Calculated properties

amorphous InGaZnO<sub>4</sub> capped with amorphous Al<sub>2</sub>O<sub>3</sub>, In atom (bonded to 5 O at 2.04 to 2.43 Å; 3.5 Å from the defect's centre; 0.5 Å into the amorphous InGaZnO4 from the interface) at an O vacancy with added S (charge +6; 0.9 Å into the amorphous InGaZnO4 from the interface) in a stack by r2SCAN ΔSCF on HSE06 geometries (remark: atoms' shifts narrowly missed their lab check; one small model of the interface; includes a wider rearrangement of the stack; an unsure alignment; atoms move off their sites) -> In 3d chemical shift relative to the same atom in the absence of the defect 0.60 eV
regular Al-Sn bond near the interface of an amorphous Al<sub>2</sub>O<sub>3</sub> film on SnO(001), 0.7 Å into the SnO from interface 1, total charge 0, reaction: Al-Sn + HF → Al-F + H-Sn by HISS (remark: one path at one site in one model; may include a change elsewhere in the stack; more than one step, with one saddle converged; not checked against measurements) -> E<sub>a</sub> (forward) 1.81 eV
fluorinated (-111) surface of monoclinic ZrO<sub>2</sub> with 18.0 F atoms per nm², reaction ZrCl* + F* + HCl(g) → ZrCl2* + HF(g) at a top Zr atom (originally bonded to 6 F; already out on the surface, 6.4 Å from its lattice site), after surface restructuring, in a cell of 1.33 nm² by r2SCAN+rVV10 (remark: not checked against measurements; the surface has many rebuilt forms, and lower ones may exist; the surface is metastable, as it has a lower form) -> ΔE<sub>uptake</sub> of the ligand 0.25 eV
4H-SiC (space group P6<sub>3</sub>mc), nitrogen–sulfur defect pair (N<sub>C</sub>–S<sub>C</sub>), 4H polytype, charge 0, spin 1/2, on the hexagonal site of C and the quasi-cubic site of C, about Cs symmetry, nucleus: C with 4 Si at 1.84 to 1.89 Å, 1.84 Å from the atom with the most spin by DD-PBE0 on HSE06 geometries (remark: probably depends on the cell's size) -> net spin within the atom's Voronoi cell 0.030 electrons
amorphous In-Ga-Zn oxide (In:Ga:Zn = 4:2:3), O atom (neighbours Zn at 1.93 Å (which has 5 O), In at 2.06 Å (6 O), In at 2.07 Å (5 O)), defect-free, quenched sample 5, 1 eV broadening, energy scale calibrated to ZnO's measured peak by r2SCAN with half a core hole (remark: not checked against measurements; a learned potential made the glass) -> O K-edge absorption cross section at the 1st of 3 peaks 0.93 Mb, σ<sub>peak</sub> (O K-edge, 2nd of 3 peaks) 0.97 Mb, O K-edge XANES peak cross-section (peak 3 of 3) 0.94 Mb
Si(100)-2×1 fully covered by Br-Si-Si-Br dimers, one impact of a neutral 25 eV Ne atom, θ = 0°, impact point 0.1 Å from the uppermost Si atom, impact parameter 0.77 Å to an Br at +2.1 Å and 0.10 Å to an Si at 0 Å relative to the top, T<sub>s</sub> = 0 K, depth positive below the highest host atom, negative above by r2SCAN molecular dynamics (remark: one trajectory, not a mean) -> potential energy gained by the system at time 0.8 fs 0.01 eV, potential energy gained by the system at time 5 fs 0.11 eV, potential energy gained by the system at time 9.3 fs 1.26 eV, potential energy gained by the system at time 13.8 fs 8.47 eV, potential energy gained by the system at time 17.3 fs 14.86 eV, potential energy gained by the system at time 21.1 fs 8.76 eV
a single Au adatom on Pt(111) under 3% of biaxial compression by transition-state theory on PBEsol (remark: not checked against measurements; the adatom is partly embedded, or the surface buckles under it; probably depends on the cell's size; the prefactor is assumed, and may be tenfold off) -> site-to-site jump frequency per path along the easiest direction at 25 °C 1.6e+10 s⁻¹, site-to-site jump frequency per path along the easiest direction at 100 °C 6.7e+10 s⁻¹, site-to-site jump frequency per path along the easiest direction at 250 °C 3.7e+11 s⁻¹
In-Ga-O in the amorphous phase (In:Ga at. ratio 3:1), O atom (of a hydroxyl; neighbours Ga at 1.94 Å (which has 4 O), In at 2.29 Å (5 O), In at 2.35 Å (6 O); H at 0.978 Å; 0.98 Å from the defect) at interstitial H (charge +1; as a hydroxyl; nearest metals Ga at 2.4 Å, In at 2.6 Å, In at 2.7 Å, In at 3.4 Å and In at 3.6 Å) by HSE06 ΔSCF on r2SCAN geometries (remark: a learned potential made the glass; without the cell's charged background, about 0.2 eV higher per unit of positive charge) -> O 1s core-level shift (CLS) from the mean O binding energy in the pristine film 2.85 eV
the reaction Ru(EtCp)* → Ru* + (EtCp)* on Ru(10-15) by harmonic transition-state theory on optB88-vdW//rev-vdW-DF2 (remark: the same calculation in rev-vdW-DF2 missed its lab check on barriers; an adsorbate's ring lies on the surface, and has nearly left its metal) -> 200 °C forward rate constant, log10(k/s⁻¹) 2.2, 300 °C forward rate constant, log10(k/s⁻¹) 4.1, 400 °C forward rate constant, log10(k/s⁻¹) 5.5
β-Ga<sub>2</sub>O<sub>3</sub> (space group C2/m), beryllium–iron defect pair (Be<sub>Ga</sub>–Fe<sub>Ga</sub>), lowest-energy configuration for each charge state by r2SCAN (remark: the supercell may bias an open shell's anisotropy; not checked against measurements) -> ∂E^f/∂ε<sub>biax</sub>, (001) plane, tensile ε > 0, q = +1, E<sub>F</sub> = VBM 239 meV/%, formation energy change per unit tensile strain under [100] uniaxial stress, q = +1, E<sub>F</sub> at the valence band maximum 63 meV/%
the reaction CH3CCH* + O* → CH2CCH* + OH* on Ir(100) by r2SCAN+rVV10//rev-vdW-DF2 (remark: not checked against measurements) -> reaction energy with each species adsorbed separately -0.30 eV
In-Ga-Zn oxide (amorphous, 5:1:6 metal atomic ratio), O atom (bonded to 1 In, 1 Ga and 2 Zn; 3.65 Å from the defect) at interstitial H (charge +1; as a hydroxyl; nearest metals Zn at 2.4 Å, Zn at 2.4 Å, In at 2.6 Å, Ga at 2.7 Å and In at 2.9 Å) by LAK on r2SCAN geometries (remark: such values missed their lab check; a learned potential made the glass) -> NQCC C_Q for ¹⁷O -2.99 MHz
Mo-Al compound Mo<sub>3</sub>Al (space group Pm-3n), C bound to the Al vacancy by PBEsol on rescaled r2SCAN geometries (remark: not checked against measurements) -> base-10 logarithm of the number of vacancies per host atom needed to bind half of the carbon atoms at 100 °C -29.1, base-10 logarithm of the number of vacancies per host atom needed to bind half of the carbon atoms at 400 °C -16.6, base-10 logarithm of the number of vacancies per host atom needed to bind half of the carbon atoms at 800 °C -10.9
zinc-blende GaSb (space group F-43m), gallium-site rhodium, under the most favourable growth conditions for the dopant, Δμ_Rh = -1.27 eV and Δμ_Ga = -0.26 eV relative to the elemental phases by r2SCAN+rVV10 with HSE06 band edges (remark: an unsure finite-size correction; not checked against measurements) -> charge-state -1 formation energy (E<sub>F</sub> at the VB maximum) 2.87 eV, charge-state -2 formation energy (E<sub>F</sub> at the VB maximum) 3.79 eV, charge-state -3 formation energy (E<sub>F</sub> at the VB maximum) 5.20 eV
In-Ga-Zn oxide (amorphous, 2:3:1 metal atomic ratio), Ga atom (bonded to 4 O; 2.82 Å from the defect) at interstitial H (charge +1; as a hydroxyl; nearest metals Ga at 2.5 Å, In at 2.6 Å, Zn at 2.7 Å, In at 2.8 Å and Ga at 2.8 Å) by r2SCAN (remark: not checked against measurements; a learned potential made the glass; without the cell's charged background, about 0.2 eV higher per unit of positive charge; with the core hole its sign may differ) -> Ga 1s BE shift (initial state only) vs. mean Ga BE of the defect-free film -0.03 eV, initial-state chemical shift of the Ga 1s XPS binding energy from the same atom's defect-free value -0.03 eV
gaseous PO(OH)2, name: dihydroxooxophosphorus by binary-encounter-Bethe (BEB) theory on Hartree-Fock orbitals with an ωB97M-V threshold (remark: this method missed its lab check) -> total electron-impact ionization cross section at the peak 7.16 Å²